Computed values

Crystal	Space group	Case	Functional	Remark	Result
α-GaN	-	point defect Fe(Ga), charge -1, spin 2, about Cs symmetry, nucleus: Ga with 4 N at 1.90 to 1.96 Å, 3.19 Å from the atom with the most spin, mean of 2 alike	r²SCAN on HSE06 geometries	-	nuclear quadrupole coupling constant (NQCC) of gallium-69 -12.9 MHz; Voronoi atomic spin population ρ 0.006 electrons
InGaZnO₄	P2/m, #10	nearest-neighbor Oᵢ–Hᵢ pair, Ga and Zn ordered in rows, charge 0, spin 1/2, about C1 symmetry, nucleus: Ga with 5 O at 1.84 to 2.17 Å, 3.58 Å from the atom with the most spin	HSE	this charge is never the stable one	nuclear quadrupole coupling constant (NQCC) of gallium-69 13.0 MHz; η 0.49; Voronoi atomic spin population ρ 0.001 electrons; net s-electron spin within the atom's projector augmented-wave sphere -0.001 electrons; d-orbital spin population in the atom's PAW sphere 0.002 electrons
beta-Ga₂O₃	C2/m, #12	point defect V(Ga), charge -2, spin 1/2, on the Ga site with 4 O at a mean 1.84 Å, about Cs symmetry, nucleus: Ga with 6 O at 1.87 to 2.21 Å, part of the defect, 6.55 Å from the atom with the most spin	DD-PBE0 on HSE06 geometries	the state is in doubt	nuclear quadrupole coupling constant (NQCC) of gallium-69 -38.2 MHz; Voronoi atomic spin population ρ 0.000 electrons